First-principles data

HSE06 gives W on Hf's site next to a vacancy of O in monoclinic HfO2 (space group P21/c) (charge +2, spin 1, on the O site with 3 Hf at a mean 2.08 Å, about C1 symmetry, nucleus: O with 1 W at 2.17 Å and 3 Hf at 2.17 to 2.23 Å, 2.17 Å from the atom with the most spin) a spin-up minus spin-down p occupation in the atom's PAW sphere of 0.014 electrons.